DFT results

PBE+D3 run on CdZnLi4Cl8 (F-43m) finished: volume per atom = 20.6 Å³ per atom
PET-OMat-S (machine-learned potential) run on TiVSi4 (F222) finished: volume per atom = 13.5 Å³ per atom
DFT-PBEsol run on Ru5Co4Rh3 (C2) finished: volume per atom = 12.4 Å³ per atom
PBE+D3(BJ) run on ZrHf2Se3Te3 (Cm) finished: volume per atom = 26.6 Å³ per atom
DFT-PBE run on ZnPtY2 (P4/mmm) finished: volume per atom = 22.2 Å³ per atom
DFT-PBEsol run on NiPd2RuGe2 (P4/nmm) finished: volume per atom = 14.2 Å³ per atom
PET-OMAD-S (machine-learned potential) run on Ge2Si3C3Sn2 (R3m) finished: volume per atom = 16.6 Å³ per atom
DFT-PBEsol run on Si4Ge3C (P-43m) finished: volume per atom = 18.4 Å³ per atom